Computed values

Sn on Ga's site with added H near the interface of amorphous SiO2 on amorphous InGaZnO4 (model 2), 2.5 Å into the amorphous InGaZnO4 from interface 1 | HSE06 hybrid DFT (remark: one site in one model; includes a wider rearrangement of the stack; not checked against measurements) | passivation reaction energy (negative if exothermic) exchanging atoms with H2 molecules (Fermi level at mid-gap of amorphous InGaZnO4) -1.35 eV